Calculations on HgPbLi2Te4 in I-42m, #121 with r²SCANh yield a ΔE_f of -0.55 eV/atom.
With r2SCAN meta-GGA, we obtain for baddeleyite-type tantalum oxynitride a ΔE_f of -2.18 eV/atom.
With r²SCAN+rVV10, we obtain for CdPb3I8 in P3m1, #156 a ΔE_f of -0.68 eV/atom.
Calculations on Li4Mg2GeSi3Te4S8 in P1 with r2SCAN meta-GGA yield a ΔE_f of -0.94 eV/atom.
Calculations on Al8CON6 in Pmn21, #31 with r2SCAN meta-GGA yield a ΔE_f of -1.58 eV/atom.
With r2SCAN meta-GGA, we obtain for CsNb7W2Si18N36 in P-6m2 a ΔE_f of -1.16 eV/atom.
With r2SCAN meta-GGA, we obtain for Ru3RhTl4O14 in R-3m, #166 a ΔE_f of -1.02 eV/atom.
Calculations on PtCoP in Pnma, #62 with r2SCAN meta-GGA yield a ΔE_f of -0.40 eV/atom.
Calculations on PtNiV in Imm2, #44 with r2SCAN meta-GGA yield a ΔE_f of -0.45 eV/atom.
Calculations on Cd3O2S in Cc (no spin) with r2SCAN meta-GGA yield a ΔE_f of -1.02 eV/atom.
With r2SCAN meta-GGA, we obtain for Ta3ScN6 in Ia-3, #206 a ΔE_f of -1.46 eV/atom.
Calculations on sodium sulphate in Fddd, #70 with r2SCAN meta-GGA yield a ΔE_f of -1.97 eV/atom. Measurements on Na2SO4 (orthorhombic, Fddd) find a formation enthalpy of -1387.1 kJ/mol (298 K).
Calculations on Sc3Zr6Ga2Ge6Te in Pnma with r²SCAN+rVV10 yield a ΔE_f of -0.88 eV/atom.
With HSE06 hybrid DFT, we obtain for Mg2HfSn3I14 in P1 a ΔE_f of -0.85 eV/atom.
With HSE06 hybrid DFT, we obtain for Li3NaCs8Ge12As4 in R3, #146 a ΔE_f of -0.31 eV/atom.
Calculations on Al4InN5 in I-4, #82 with r²SCANh yield a ΔE_f of -1.30 eV/atom.
With r2SCAN meta-GGA, we obtain for HfAl2Ga3La3O14 in P321, #150 a ΔE_f of -3.15 eV/atom.
With GGA-PBEsol, we obtain for scheelite-type YVO4 in I41/a a ΔE_f of -3.07 eV/atom.
Calculations on Ni2CoGa in I4/mmm with r2SCAN meta-GGA yield a ΔE_f of -0.18 eV/atom.
With MS2, we obtain for Al12Pd7 in P3m1, #156 a ΔE_f of -0.67 eV/atom.
With r²SCAN+D4, we obtain for Bi2SbTe3 in P-3m1 a ΔE_f of -0.22 eV/atom.
With r2SCAN meta-GGA, we obtain for Nb5Ti14O4N17 in P3m1, #156 a ΔE_f of -1.95 eV/atom.
With r2SCAN meta-GGA, we obtain for Hf5Hg4N4 in P-3m1, #164 a ΔE_f of -1.16 eV/atom.
Calculations on AlLiC in P63mc, #186 (non-spin-polarized) with r2SCAN meta-GGA yield a ΔE_f of -0.06 eV/atom.
Calculations on Bi2SeS2 in C2/m with r²SCAN+D4 yield a ΔE_f of -0.41 eV/atom.
With r2SCAN meta-GGA, we obtain for Zr6In2C3S6 in R-3, #148 a ΔE_f of -1.31 eV/atom.
With r2SCAN meta-GGA, we obtain for GaOs4Hf3 in Im-3m, #229 a ΔE_f of -0.57 eV/atom.
With r2SCAN meta-GGA, we obtain for Ga3O4 in P63mc, #186 a ΔE_f of -1.94 eV/atom.
Calculations on SeO2 in P42/mbc with r2SCAN meta-GGA yield a ΔE_f of -0.70 eV/atom. Experiment gives it a formation enthalpy of -53.8 kcal/mol (298 K).
Calculations on TaCu5O6 in C2/c, #15 with r²SCAN+U+rVV10 yield a ΔE_f of -1.36 eV/atom.
Calculations on Mo7ZrN8 in P3m1, #156 with r2SCAN meta-GGA yield a ΔE_f of -0.63 eV/atom.
With r²SCAN+rVV10, we obtain for Cd2Sr4As2Se3 in P-3m1, #164 a ΔE_f of -1.66 eV/atom.